DFT results

crystal; case; functional; remark; expansion across the wall [pm]
the 180° domain wall on (21-30) in wurtzite LiI; an IDB* with a kink every 2½ cells, whose step moves those kinks, at -3% biaxial strain across the polar axis; r2SCAN+rVV10; this method missed its lab check; 7
the 180° domain wall on (31-40) in wurtzite GaN; an IDB* with a kink every 3½ cells, whose step moves those kinks, at +3% biaxial strain across the polar axis; r2SCAN+rVV10; this method missed its lab check; 5
the 180° domain wall on (21-30) in wurtzite ZnS; an IDB* with a kink every 2½ cells, whose step moves those kinks, at -4% biaxial strain across the polar axis; r2SCAN+rVV10; this method missed its lab check; 9
wurtzite CdS, 180° domain wall, (21-30) wall plane; an IDB* broken by a kink at every 2.5 cells, which steps forward by shifting these kinks along, with both directions across the polar axis strained by +3%; r2SCAN+rVV10; this method missed its lab check; 10
the 180° domain wall on (10-10) in wurtzite AlN; the zigzag inversion boundary IDB*, at -2% biaxial strain across the polar axis; r2SCAN+rVV10; this method missed its lab check; 2
wurtzite BN, 180° domain wall, (11-20) wall plane; a-plane (armchair) inversion domain boundary, -2% basal-plane biaxial strain; r2SCAN+rVV10; this method missed its lab check; 2
wurtzite MgSe, 180° domain wall, (10-10) wall plane; zigzag IDB* between domains of opposite polarity; r2SCAN+rVV10; this method missed its lab check; 7
wurtzite ZnSe, 180° domain wall, (11-20) wall plane; a-plane (armchair) inversion domain boundary, -3% basal-plane biaxial strain; r2SCAN+rVV10; this method missed its lab check; 10
the 180° domain wall on (11-20) in wurtzite CuI; the armchair inversion boundary, at -3% biaxial strain across the polar axis; r2SCAN+rVV10; this method missed its lab check; -12
wurtzite InN, 180° domain wall, (31-40) wall plane; IDB* with kinks 3.5 u.c. apart, migration step = shift of the existing kinks; r2SCAN+rVV10; "this method missed its lab check; one structure has almost no gap"; 7
wurtzite MgS, 180° domain wall, (10-10) wall plane; zigzag inversion domain boundary of IDB* type, (0001) biaxial strain of +3%; r2SCAN+rVV10; this method missed its lab check; 6
wurtzite ZnO, 180° domain wall, (31-40) wall plane; an IDB* broken by a kink at every 3.5 cells, which steps forward by shifting these kinks along, with both directions across the polar axis strained by +1%; r2SCAN+rVV10; this method missed its lab check; 7
wurtzite BeO, 180° domain wall, (11-20) wall plane; a-plane (armchair) inversion domain boundary, -4% basal-plane biaxial strain; r2SCAN+rVV10; this method missed its lab check; 2
the 180° domain wall on (21-30) in wurtzite MgTe; an IDB* with a kink every 2½ cells, whose step moves those kinks, at -3% biaxial strain across the polar axis; r2SCAN+rVV10; this method missed its lab check; 10